Calculated properties

[RPBE on rescaled rev-vdW-DF2 geometries] B in place of one Ni atom in the top plane of the Ni-terminated δ-Ni2Si(100) surface, axes b < a < c (remark: the same calculation in rev-vdW-DF2 missed its lab check on pure metals; the clean slab may be magnetic): energy to replace one nickel atom with boron, referred to gaseous BH3 less 3/2 H2 and to ferromagnetic solid nickel = 0.07 eV
[rev-vdW-DF2//r2SCAN+rVV10] a-SiO2 with a free-OH surface coverage of 1.4 groups/nm², etch step (*O)3Si(OH) + HF(g) + H2O(g) → (*O)3SiF + H2O(g) + H2O(g) (HF replacing OH, with H2O as the proton's relay), at the Si that starts bonded to O at 1.62, O at 1.64, O at 1.64 and O at 1.66 Å, whose 1.62 Å bond breaks, 1.45 nm² cell (remark: r2SCAN+rVV10 missed its lab check on barriers; one patch of a glass that a learned potential made; one site of one small amorphous model; other bonds change too; the surface is metastable, as it has a lower form): transition state energy ETS referenced to the free reactants = -0.45 eV, reverse barrier height measured from the adsorbed product state = 0.66 eV, overall activation barrier including desorption (largest uphill energy difference from any state to a later one) = 0.73 eV
[rev-vdW-DF2] decomposition of surface-bound CH2CHCH2 to surface-bound CH2CHCH and hydrogen adatom on Ru(0001): dTS(C-H), breaking bond = 1.56 Å, transition-state imaginary-mode wavenumber with immobile slab atoms, sign dropped = 822 cm^-1, net Bader charge of the adsorbate at the transition state = -0.53 e, change in forward activation energy on including zero-point energy = -0.13 eV
[CCSD(T)//ωB97X-D3(BJ)] the gas-phase dissociative electron attachment e⁻ + RuCl(NH2) → Ru(NH2) + Cl⁻ (remark: not checked against measurements): 0 K thermochemical threshold energy = 0.66 eV